First-principles data

scalar-relativistic ωB97M-V run on an isolated pair of neutral Cs and Pb atoms, lowest electronic state found, classical scattering by the repulsive part of the potential, by centre-of-mass energy (remark: not checked against measurements) finished: momentum-transfer cross section (at 100 eV) = 6.55 Å², momentum-transfer cross section (at 300 eV) = 4.16 Å², momentum-transfer cross section (at 1000 eV) = 2.39 Å², momentum-transfer cross section (at 3000 eV) = 1.33 Å²
PBEsol ΔSCF on r2SCAN geometries run on diamond cubic Si [Fd-3m], Bi on Si's site next to C on Si's site, charge -1, atom: Bi with 3 Si at 2.65 to 2.66 Å and 1 C at 2.81 Å, part of the defect (remark: such values missed their lab check, which had only other elements; one k-point can split like atoms by about 0.3 eV; the frozen core may make Bi's shifts too large) finished: core-level Bi 4f binding-energy shift (relative to Bi on Si's site at charge +1) = -1.17 eV
ωB97M-V/SMD//B3LYP-D4 run on the aqueous cleavage of the Si-F bond of Si(OH)3-F by water (helped by H3PO4), 3 further explicit waters, etchant at 1 mol/L, associative path (remark: this method missed its lab check) finished: electronic energy of the product complex relative to the separated reactants = -18.0 kJ/mol
ωB97M-V/SMD//B3LYP-D4 run on second intermediate in the aqueous cleavage of the Si-Si bond of SiH2(OH)-SiH2PH2 (a cluster model of phosphorus-doped silicon) by OH⁻, 3 further explicit waters, etchant at 1 mol/L, associative path; at this point: with the bond broken and a new group on the center finished: intrinsic atomic orbital charge on the central Si = 1.36 e, intrinsic atomic orbital charge on the leaving Si = -0.18 e
RPBE//rev-vdW-DF2 run on C40 VSi2 [P6222] (remark: not checked against measurements) finished: harmonic free energy of formation at 200 °C = -0.432 eV/atom, harmonic free energy of formation at 300 °C = -0.428 eV/atom, harmonic free energy of formation at 400 °C = -0.423 eV/atom
rev-vdW-DF2//r2SCAN+rVV10 run on hydroxylated rutile SnO2(110), with 4.7 terminal OH and 4.7 bridging OH per nm², after replacing 4.7 OH per nm² by Cl, 1.29 nm² cell (remark: sensitive to the slab's thickness) finished: shift of the vacuum level from the unmodified surface (against the potential deep in the slab) = 0.76 eV
ωB97X-D3(BJ) run on reactant complex of the gas-phase reaction Ru(cyclo[CHCHCHCHN])(EtCp) + C6H5OH → Ru(OC6H5)(EtCp) + cyclo[CHCHCHCHNH], singlet; second reactant: a molecular model of a phenolic hydroxyl; surface modeled: an oxidised carbon mask, or a resist finished: H-N distance (bond that the reaction forms) = 1.78 Å, H-N Mayer bond order (bond that the reaction forms) = 0.06
HSE06 on r2SCAN geometries run on InGaZnO4 in a low-density amorphous state at 4.75 g/cm³, O atom (bonded to 2 In and 1 Ga; to 3 In and 1 Ga without the defect; 2.97 Å from the defect) at interstitial H (charge -1; as a hydroxyl; nearest metals Ga at 2.4 Å, Zn at 2.5 Å, In at 2.5 Å, Zn at 3.0 Å and In at 3.0 Å) (remark: such values missed their lab check; a learned potential made the glass; it may ionize in a larger cell; metals trap two of the electrons, and in HSE06 such forms are almost never as stable as charge +1; the sign means little, as η is near 1) finished: quadrupole coupling C_Q of ¹⁷O = 5.32 MHz